First-principles data

According to r²SCAN, Zr3Pd4Bi2Sb2 (space group I-42m) (at 300 K) has a wavenumber below which vibrational modes carry 50% of the heat current of 36 cm^-1 and a wavenumber below which vibrational modes carry 90% of the heat current of 80 cm^-1. According to r2SCAN+U, BiFeO₆Sb (space group P3̄, No. 147) (at a temperature of 300 K) has a wavenumber below which vibrational modes carry 50% of the heat current of 50 cm^-1 and a wavenumber below which vibrational modes carry 90% of the heat current of 174 cm^-1. According to r²SCAN, Pd₇Se₂ (space group P2₁/c, No. 14) (at a temperature of 300 K) has a wavenumber below which vibrational modes carry 50% of the heat current of 38 cm^-1 and a wavenumber below which vibrational modes carry 90% of the heat current of 110 cm^-1. At the r²SCAN level, half-Heusler TiNiSn (space group F-43m) (at 600 K) shows a wavenumber below which vibrational modes carry 50% of the heat current of 77 cm^-1 and a wavenumber below which vibrational modes carry 90% of the heat current of 129 cm^-1. At the r²SCAN level, Al₃B₄O₁₂Tb (space group R32, No. 155) (at a temperature of 300 K) shows a wavenumber below which vibrational modes carry 50% of the heat current of 107 cm^-1 and a wavenumber below which vibrational modes carry 90% of the heat current of 287 cm^-1. According to r2SCAN+U, Ga2CrMoO6 (space group C2/c) (at 300 K) has a wavenumber below which vibrational modes carry 50% of the heat current of 69 cm^-1 and a wavenumber below which vibrational modes carry 90% of the heat current of 156 cm^-1. At the r2SCAN+rVV10 level, BiOS₂Y (space group P4/nmm, No. 129) (at a temperature of 600 K) shows a wavenumber below which vibrational modes carry 50% of the heat current of 84 cm^-1 and a wavenumber below which vibrational modes carry 90% of the heat current of 424 cm^-1. At the r²SCAN level, CuFNbO₃ (space group P1̄, No. 2) (at a temperature of 300 K) shows a wavenumber below which vibrational modes carry 50% of the heat current of 65 cm^-1 and a wavenumber below which vibrational modes carry 90% of the heat current of 272 cm^-1. At the r2SCAN+rVV10 level, Ba₆Br₃IrP₂ (space group C2/m, No. 12) (at a temperature of 300 K) shows a wavenumber below which vibrational modes carry 50% of the heat current of 36 cm^-1 and a wavenumber below which vibrational modes carry 90% of the heat current of 80 cm^-1. According to r2SCAN+rVV10, GaInTe₄Zn (space group I4̄, No. 82) (at a temperature of 600 K) has a wavenumber below which vibrational modes carry 50% of the heat current of 28 cm^-1 and a wavenumber below which vibrational modes carry 90% of the heat current of 58 cm^-1. According to r2SCAN+U+rVV10, CrI₃ (space group C2/m, No. 12) (at a temperature of 300 K) has a wavenumber below which vibrational modes carry 50% of the heat current of 33 cm^-1 and a wavenumber below which vibrational modes carry 90% of the heat current of 83 cm^-1. According to r²SCAN, CuFeSe₂ (space group P4̄2m, No. 111) (at a temperature of 300 K) has a wavenumber below which vibrational modes carry 50% of the heat current of 28 cm^-1 and a wavenumber below which vibrational modes carry 90% of the heat current of 57 cm^-1. According to r²SCAN, Ba₂CuLa₄O₁₀Pt (space group Cmmm, No. 65) (at a temperature of 300 K) has a wavenumber below which vibrational modes carry 50% of the heat current of 54 cm^-1 and a wavenumber below which vibrational modes carry 90% of the heat current of 299 cm^-1. According to r2SCAN+rVV10, Pd(AsF6)2 (space group P-1) (at 300 K) has a wavenumber below which vibrational modes carry 50% of the heat current of 41 cm^-1 and a wavenumber below which vibrational modes carry 90% of the heat current of 169 cm^-1. According to r²SCAN, AsBePSn (space group Cc, No. 9) (at a temperature of 600 K) has a wavenumber below which vibrational modes carry 50% of the heat current of 48 cm^-1 and a wavenumber below which vibrational modes carry 90% of the heat current of 98 cm^-1. According to r2SCAN+U, As₂BaCrO₈ (space group C2/m, No. 12) (at a temperature of 600 K) has a wavenumber below which vibrational modes carry 50% of the heat current of 105 cm^-1 and a wavenumber below which vibrational modes carry 90% of the heat current of 447 cm^-1.